Within LAK ΔSCF on r²SCAN geometries, an In atom (with a share of the trapped electrons; neighbours O at 2.02, 2.20 and 2.24 Å; nearest metal In at 2.77 Å; 2.14 Å from the defect) at an O vacancy holding one H (charge -1; as H on metal; the missing O was bonded to 2 In and 1 Zn; nearest metals In at 2.1 Å, In at 2.1 Å, Zn at 2.2 Å, Zn at 2.7 Å and Zn at 3.6 Å) in amorphous InGaZnO4 of low density (4.75 g/cm³) (remark: not checked against measurements; a learned potential made the glass; metals trap two of the electrons, and in HSE06 such forms are almost never as stable as charge +1; without the cell's charged background, about 0.2 eV higher per unit of positive charge) is found to have an In 3d binding energy relative to the average for indium in the defect-free film of 0.01 eV. An In atom (with a share of the trapped electrons; neighbours O at 2.10, 2.18, 2.35 and 2.52 Å; nearest metal Ga at 2.77 Å; 2.86 Å from the defect) at interstitial H (charge -1; as a hydroxyl; nearest metals Ga at 2.4 Å, Zn at 2.6 Å, Ga at 2.6 Å, Ga at 2.6 Å and In at 2.9 Å) in amorphous oxide with a metal composition of In:Ga:Zn = 2:1:1 was studied in LAK ΔSCF on r²SCAN geometries (remark: not checked against measurements; a learned potential made the glass; the structure isn't a minimum in HSE06; metals trap two of the electrons, and in HSE06 such forms are almost never as stable as charge +1; includes a lasting rearrangement of the glass; without the cell's charged background, about 0.2 eV higher per unit of positive charge), where its In 3d binding energy relative to the average for indium in the defect-free film equals 0.22 eV. An In atom (with a share of the trapped electrons; neighbours O at 2.15, 2.17, 2.18, 2.22 and 2.31 Å; nearest metal Ga at 2.84 Å; 2.53 Å from the defect) at an O vacancy holding one H (charge -1; as H on metal; the missing O was bonded to 1 In and 2 Ga; nearest metals Ga at 1.6 Å, Ga at 2.2 Å, In at 2.5 Å, Ga at 2.7 Å and Ga at 3.5 Å) in amorphous oxide with a metal composition of In:Ga:Zn = 2:3:1 was studied in r²SCAN ΔSCF (remark: not checked against measurements; a learned potential made the glass; it may ionize in a larger cell; metals trap two of the electrons, and in HSE06 such forms are almost never as stable as charge +1; without the cell's charged background, about 0.2 eV higher per unit of positive charge), where its In 3d binding energy relative to the average for indium in the defect-free film equals -0.12 eV. An In atom (with a share of the trapped electrons; neighbours O at 2.18, 2.20, 2.25 and 2.29 Å; nearest metal In at 2.93 Å; 4.2 Å from the defect) at interstitial H (charge -1; as a hydroxyl; nearest metals In at 2.6 Å, In at 2.7 Å, In at 3.0 Å, In at 3.2 Å and In at 3.2 Å) in In₂O₃ with an amorphous structure was studied in r²SCAN ΔSCF (remark: not checked against measurements; a learned potential made the glass; it may ionize in a larger cell; metals trap two of the electrons, and in HSE06 such forms are almost never as stable as charge +1; includes a lasting rearrangement of the glass; without the cell's charged background, about 0.2 eV higher per unit of positive charge), where its In 3d binding energy relative to the average for indium in the defect-free film equals -0.24 eV. An In atom (with a share of the trapped electrons; neighbours O at 2.19, 2.28, 2.39 and 2.47 Å; nearest metal In at 2.80 Å; 2.52 Å from the defect) at interstitial H (charge -1; as a hydroxyl; nearest metals Zn at 2.2 Å, In at 2.5 Å, In at 2.6 Å, Ga at 2.7 Å and Zn at 2.7 Å) in amorphous oxide with a metal composition of In:Ga:Zn = 2:2:1 was studied in HSE06 ΔSCF on r²SCAN geometries (remark: not checked against measurements; a learned potential made the glass; metals trap two of the electrons, and in HSE06 such forms are almost never as stable as charge +1; includes a lasting rearrangement of the glass; without the cell's charged background, about 0.2 eV higher per unit of positive charge), where its In 3d binding energy relative to the average for indium in the defect-free film equals 0.00 eV. Within r²SCAN ΔSCF, an In atom (neighbours O at 2.06, 2.06, 2.16 and 2.20 Å; H at 2.05 Å; nearest metal Ga at 3.23 Å; 2.05 Å from the defect) at an O vacancy holding two H (charge 0; as two H on metals; the missing O was bonded to 4 In; nearest metals In at 2.2 Å, In at 2.2 Å, In at 2.2 Å, In at 2.3 Å and In at 3.7 Å) in amorphous In-Ga-Zn oxide (In:Ga:Zn = 4:1:1) (remark: not checked against measurements; a learned potential made the glass; includes a lasting rearrangement of the glass) is found to have an In 3d binding energy relative to the average for indium in the defect-free film of 0.07 eV. An In atom (neighbours O at 2.08, 2.15, 2.16 and 2.19 Å; H at 1.85 Å; nearest metal Zn at 2.97 Å; 1.85 Å from the defect) at an O vacancy holding two H (charge +2; as one H on metal and a hydroxyl; the missing O was bonded to 2 In and 1 Zn; nearest metals Zn at 1.9 Å, In at 2.0 Å, In at 2.3 Å, In at 3.2 Å and In at 3.4 Å) in a-InZnO (In:Zn = 1:1) was studied in LAK ΔSCF on r²SCAN geometries (remark: not checked against measurements; a learned potential made the glass; without the cell's charged background, about 0.2 eV higher per unit of positive charge), where its In 3d binding energy relative to the average for indium in the defect-free film equals 0.47 eV. An In atom (with a share of the trapped electrons; neighbours O at 2.09, 2.18, 2.24 and 2.36 Å; nearest metal In at 2.98 Å; 1.72 Å from the defect) at an O vacancy (charge 0; the missing O was bonded to 3 In; nearest metals In at 1.7 Å, In at 1.9 Å, In at 2.6 Å, Ga at 3.4 Å and Ga at 3.5 Å) in a-InGaO (In:Ga = 1:1) was studied in HSE06 ΔSCF on r²SCAN geometries (remark: not checked against measurements; a learned potential made the glass), where its In 3d binding energy relative to the average for indium in the defect-free film equals -0.20 eV. Within r²SCAN ΔSCF, an In atom (neighbours O at 2.02, 2.16, 2.19, 2.21 and 2.25 Å; nearest metal Ga at 2.96 Å; 2.54 Å from the defect) at an O vacancy (charge +2; the missing O was bonded to 3 In and 1 Ga; nearest metals In at 2.1 Å, In at 2.5 Å, In at 2.5 Å, Ga at 2.8 Å and Ga at 3.7 Å) in amorphous In-Ga-Zn oxide (In:Ga:Zn = 3:2:1) (remark: not checked against measurements; a learned potential made the glass; without the cell's charged background, about 0.2 eV higher per unit of positive charge) is found to have an In 3d binding energy relative to the average for indium in the defect-free film of 0.19 eV. Within HSE06 ΔSCF on r²SCAN geometries, an In atom (with a share of the trapped electrons; neighbours O at 2.10, 2.13, 2.16 and 2.35 Å; nearest metal In at 2.83 Å; 3.87 Å from the defect) at interstitial H (charge -1; as a hydroxyl; nearest metals Ga at 2.4 Å, In at 2.8 Å, In at 3.0 Å, In at 3.1 Å and In at 3.1 Å) in amorphous oxide with a metal composition of In:Ga:Zn = 10:1:1 (remark: not checked against measurements; a learned potential made the glass; metals trap two of the electrons, and in HSE06 such forms are almost never as stable as charge +1; includes a lasting rearrangement of the glass; without the cell's charged background, about 0.2 eV higher per unit of positive charge) is found to have an In 3d binding energy relative to the average for indium in the defect-free film of -0.15 eV. Within LAK ΔSCF on r²SCAN geometries, an In atom (with a share of the trapped electrons; neighbours O at 2.14, 2.15, 2.30 and 2.46 Å; nearest metal In at 2.79 Å; 4.9 Å from the defect) at interstitial H (charge -1; as a hydroxyl; nearest metals In at 2.5 Å, Zn at 2.7 Å, Zn at 2.7 Å, Zn at 2.7 Å and Zn at 2.7 Å) in amorphous oxide with a metal composition of In:Ga:Zn = 1:1:4 (remark: not checked against measurements; a learned potential made the glass; metals trap two of the electrons, and in HSE06 such forms are almost never as stable as charge +1; includes a lasting rearrangement of the glass; without the cell's charged background, about 0.2 eV higher per unit of positive charge) is found to have an In 3d binding energy relative to the average for indium in the defect-free film of -0.13 eV. Within LAK ΔSCF on r²SCAN geometries, an In atom (with a share of the trapped electrons; neighbours O at 2.08, 2.19, 2.20 and 2.34 Å; nearest metal In at 2.81 Å; 2.25 Å from the defect) at an O vacancy (charge 0; the missing O was bonded to 4 In; nearest metals In at 2.2 Å, In at 2.2 Å, In at 2.4 Å, In at 2.4 Å and In at 3.1 Å) in amorphous oxide with a metal composition of In:Ga:Zn = 4:2:3 (remark: not checked against measurements; a learned potential made the glass) is found to have an In 3d binding energy relative to the average for indium in the defect-free film of 0.06 eV.